Calculated properties

Crystal; System; Functional; Remark; Result
*MoO₂Cl₂ → *MoO₂Cl + *Cl on CO*-precovered Mo(321), 7.2 CO* nm⁻²; 1.11 nm² surface supercell; r2SCAN+rVV10//rev-vdW-DF2; "the same calculation in rev-vdW-DF2 missed its lab check on clean surfaces' barriers; the layer rearranges into a higher form than its reference, and a lower one may exist; it may split as it lands; the barrier may be too high, as the path starts above the reactants' lowest state; the surface itself rearranges"; activation energy (E_a) relative to the adsorbed reactant state 0.60 eV
the reaction MoO2Br2* → MoOBr2* + O* on Si-terminated tetragonal MoSi2(112) precovered with 6.5 Br per nm²; 1.24 nm² cell; optB88-vdW//rev-vdW-DF2; "the same calculation in rev-vdW-DF2 missed its lab check on clean surfaces' barriers; the surface itself rearranges; it may split as it lands; the layer has a lower arrangement that the search missed; the saddle has no imaginary mode on a rigid slab"; activation energy (E_a) relative to the adsorbed reactant state 1.15 eV
reaction Ru(C2H5)Cp(CO)2* → RuCp(CO)2* + C2H5* on Ru(10-15) precovered with 8.9 NH per nm²; 1.69 nm² surface supercell; RPBE//rev-vdW-DF2; the reactant is unbound in this method, so this means little; activation energy (E_a) relative to the adsorbed reactant state 1.79 eV
HI(ads) → H(ads) + I(ads) on Al/Rh-terminated RhAl(110) with a preadsorbed I coverage of 4.9 nm⁻²; 1.01 nm² surface supercell; rev-vdW-DF2; "this method missed its lab check on clean surfaces' barriers; an adsorbed state may be short-lived; a lower path, on which other bonds change too, may exist"; activation energy (E_a) relative to the adsorbed reactant state 0.36 eV
reaction Ru(Me-amd)2(CO)2* → Ru(CH3NC(CH3)NCH2)(Me-amd)(CO)2* + H* on Al-terminated RuAl(100) precovered with 1.9 Me-amd per nm²; 1.61 nm² cell, Me-amd: N,N'-dimethylacetamidinate; r2SCAN+rVV10//rev-vdW-DF2; the same calculation in rev-vdW-DF2 missed its lab check on clean surfaces' barriers; activation energy (E_a) relative to the adsorbed reactant state 1.38 eV
reaction Hf(NH2)(Cp)* → Hf(NH2)* + (Cp)* on Hf/N-terminated HfN(100); -; r2SCAN+rVV10//rev-vdW-DF2; "the same calculation in rev-vdW-DF2 missed its lab check; the saddle has no imaginary mode on a rigid slab; close to its periodic image, so may depend on the cell's size; DFT didn't follow the whole path"; activation energy (E_a) relative to the adsorbed reactant state 1.76 eV
reaction Cu(hfac)(vtms)* → Cu(CF3C(O)CC(CF3)O)(vtms)* + H* on Al-terminated θ-CuAl2(001) precovered with 1.6 hfac per nm²; 1.83 nm² cell, hfac: hexafluoroacetylacetonate, vtms: vinyltrimethylsilane, SiC5H12; r2SCAN+rVV10//rev-vdW-DF2; "the same calculation in rev-vdW-DF2 missed its lab check on clean surfaces' barriers; the surface itself rearranges; the layer rearranges into a higher form than its reference, and a lower one may exist"; "activation energy (E_a) relative to the adsorbed reactant state 2.38 eV; E_TS − E(gas-phase reactant) -0.52 eV"
loss of Cl from adsorbed Al(N(CH₃)₂)Cl to the Al-terminated (110) surface of D023 ZrAl₃, leaving Al(N(CH₃)₂)*; -; optB88-vdW//rev-vdW-DF2; the same calculation in rev-vdW-DF2 missed its lab check; activation energy (E_a) relative to the adsorbed reactant state 0.60 eV
dissociation step *CoH(PF₃)₂ → *CoH(PF₃) + *PF₃ on the (110) facet of CoSi₂ terminated by both Co and Si; -; r2SCAN+rVV10//rev-vdW-DF2; the same calculation in rev-vdW-DF2 missed its lab check; activation energy (E_a) relative to the adsorbed reactant state 0.83 eV
reaction Sc(MeCp)2* → Sc(MeCp)* + (MeCp)* on Sc/Si-terminated ScSi(010) (axes c < a < b); -; r2SCAN+rVV10//rev-vdW-DF2; "the same calculation in rev-vdW-DF2 missed its lab check; a much lower path may exist; DFT didn't follow the whole path"; activation energy (E_a) relative to the adsorbed reactant state 1.40 eV
the reaction CH3CH2I* → C2H5* + I* on Rh(111) precovered with 9.9 CO per nm²; 1.01 nm² cell; RPBE//rev-vdW-DF2; the reactant is unbound in this method, so this means little; activation energy (E_a) relative to the adsorbed reactant state 1.31 eV
SiH₃CH₃* dissociation to SiH₂CH₃* + H* on the Ni/Si termination of NiSi(111), Cp-precovered at 1.9 nm⁻²; 1.54 nm² surface supercell; optB88-vdW//rev-vdW-DF2; "the same calculation in rev-vdW-DF2 missed its lab check on clean surfaces' barriers; an adsorbed state may be short-lived"; activation energy (E_a) relative to the adsorbed reactant state 0.37 eV
reaction Ni(cyclo[C(CHCH3)CHCHCHCH])(EtCp)* → Ni(EtCp)* + cyclo[C(CHCH3)CHCHCHCH]* on Al-terminated NiAl(100); -; optB88-vdW//rev-vdW-DF2; "the same calculation in rev-vdW-DF2 missed its lab check; a bond is so stretched that an adsorbate may be little more than its pieces"; activation energy (E_a) relative to the adsorbed reactant state 0.62 eV
dissociation of adsorbed SiH₃N(CH₃)₂ into adsorbed N(CH₃)₂ and SiH₃ on Si-terminated TaSi₂(10-12) with 6.5 preadsorbed I atoms per nm²; 1.53 nm² surface supercell; rev-vdW-DF2; "this method missed its lab check on clean surfaces' barriers; the surface itself rearranges; an adsorbed state may be short-lived; it may split as it lands; the layer rearranges into a higher form than its reference, and a lower one may exist; the search may have missed a lower arrangement of the layer"; activation energy (E_a) relative to the adsorbed reactant state 2.86 eV
CH₃NCH₂(a) → CH₂NCH₂(a) + H(a) on the Pt(111) facet; -; rev-vdW-DF2; this method missed its lab check; "activation energy (E_a) relative to the adsorbed reactant state 0.73 eV; E_TS − E(gas-phase reactant) -0.90 eV"
the reaction SiH3SiH2SiH2* → SiH3SiH2* + SiH2* on Si/Ti-terminated Ti5Si3(0001); -; optB88-vdW//rev-vdW-DF2; "the same calculation in rev-vdW-DF2 missed its lab check; the program warned about an electronic state; an adsorbate has partly split; only an estimate, as no saddle converged"; activation energy (E_a) relative to the adsorbed reactant state 0.86 eV
the reaction SiH3CH3* → CH3* + SiH3* on Si-terminated Mo3Si(110) precovered with 3.7 N(CH3)2 per nm²; 1.35 nm² cell; r2SCAN+rVV10//rev-vdW-DF2; "the same calculation in rev-vdW-DF2 missed its lab check on clean surfaces' barriers; the layer rearranges into a higher form than its reference, and a lower one may exist; the search may have missed a lower arrangement of the layer"; "activation energy (E_a) relative to the adsorbed reactant state 1.20 eV; reverse reaction barrier with respect to separately adsorbed products 0.43 eV; E_TS − E(gas-phase reactant) -0.05 eV; change in transition-state energy from the clean surface, with both energies relative to the gas 0.61 eV"
surface reaction Ta(CH₃)₃Cl₂* → Ta(CH₂)(CH₃)₂Cl₂* + H* on aluminum-terminated Al₃Ta(110) precovered with 3.6 CH₃CH(CH₂)CH₃/nm²; 1.4 nm² surface supercell; r2SCAN+rVV10//rev-vdW-DF2; "the same calculation in rev-vdW-DF2 missed its lab check on clean surfaces' barriers; the layer rearranges into a higher form than its reference, and a lower one may exist"; "activation energy (E_a) relative to the adsorbed reactant state 1.56 eV; E_TS − E(gas-phase reactant) 1.05 eV"
reaction Al(hfac)(CH3)2* → Al(CH3)2* + hfac* on Al/Cu-terminated η2-CuAl(001) (axes b < c < a); hfac: hexafluoroacetylacetonate; rev-vdW-DF2; "this method missed its lab check; the path may rise further; a lower path, on which other bonds change too, may exist; only an estimate, as no saddle converged"; "activation energy (E_a) relative to the adsorbed reactant state 1.07 eV; E_TS − E(gas-phase reactant) -1.71 eV"
breakdown of Co(CH₂CHCH₂)(CO)₃ already adsorbed on cobalt (0001) into Co(CH₂CHCH₂)(CO)₂* and CO*; -; RPBE//rev-vdW-DF2; "a ligand is bound by another atom than usual; it probably has a faster way to split; the saddle is mainly another motion than the bond's breaking"; activation energy (E_a) relative to the adsorbed reactant state 0.13 eV
reaction RuCl2(CO)3* → RuCl2(CO)2* + CO* on Ru/Si-terminated CsCl-type RuSi(110) precovered with 16.5 Ru per nm²; 0.97 nm² surface supercell; RPBE//rev-vdW-DF2; "the program warned about an electronic state; an adsorbed state may be short-lived; it may split as it lands; the surface itself rearranges"; activation energy (E_a) relative to the adsorbed reactant state 0.38 eV
breakdown of CCCHO already adsorbed on iridium (100) into HCO* and C2*; -; RPBE//rev-vdW-DF2; -; activation energy (E_a) relative to the adsorbed reactant state 0.76 eV
Zr(CH₃)₂* ⟶ Zr(CH₂)(CH₃)* + H* on the Si-terminated ZrSi₂(021) surface (c < a < b); -; rev-vdW-DF2; this method missed its lab check; activation energy (E_a) relative to the adsorbed reactant state 0.72 eV
reaction Al(hfac)* → Al* + hfac* on Cu(111); hfac: hexafluoroacetylacetonate; optB88-vdW//rev-vdW-DF2; "the same calculation in rev-vdW-DF2 missed its lab check; the top lies below the separated reactants or products"; activation energy (E_a) relative to the adsorbed reactant state 1.99 eV